{"compound": "K1 Se2 Ti1", "space_group": "R3m", "system": "(112̄0) slab, 5.6 Å film", "method": "DFT (LDA)", "electronic density of states near the Fermi level (within about 0.2 eV) [states/eV per atom]": 0.507, "maximum local spin moment [μB]": 0.000}
{"compound": "Mo1 Se4 Ta1", "space_group": "Cm", "system": "nanosheet, 1 layer", "method": "LDA (VWN)", "electronic density of states near the Fermi level (within about 0.2 eV) [states/eV per atom]": 0.627}
{"compound": "Ag1 In1", "system": "(100) surface slab, about 12 Å thick ({101} on the underlying tetragonal axes), with Al for the outermost In", "method": "LDA (VWN)", "remark": "doubtful", "electronic density of states near the Fermi level (within about 0.2 eV) [states/eV per atom]": 0.380}
{"compound": "Si2 W1 Zr1", "space_group": "Pmc2₁", "method": "optB88-vdW", "electronic density of states near the Fermi level (within about 0.2 eV) [states/eV per atom]": 0.616}
{"compound": "Cu3Ni", "space_group": "Pm-3m", "system": "(111) surface, 4.1 Å film", "method": "DFT (PBE)", "remark": "doubtful", "electronic density of states near the Fermi level (within about 0.2 eV) [states/eV per atom]": 0.661}
{"compound": "TaTiC2", "space_group": "P4/mmm", "system": "(110) surface, 8.8 Å film", "method": "DFT (PBE)", "electronic density of states near the Fermi level (within about 0.2 eV) [states/eV per atom]": 0.244}
{"compound": "Hf1 N3 Ti2", "space_group": "I4/mmm", "system": "(110) slab, 8.7 Å film", "method": "DFT (PBE)", "electronic density of states near the Fermi level (within about 0.2 eV) [states/eV per atom]": 0.488}
{"compound": "Fe1 Mn1 Ni1", "space_group": "Pmmm", "system": "(110) slab, 8.0 Å film", "method": "DFT (r2SCAN)", "electronic density of states near the Fermi level (within about 0.2 eV) [states/eV per atom]": 0.914, "near-EF spin polarization [%]": -38.42, "maximum local spin moment [μB]": 3.556}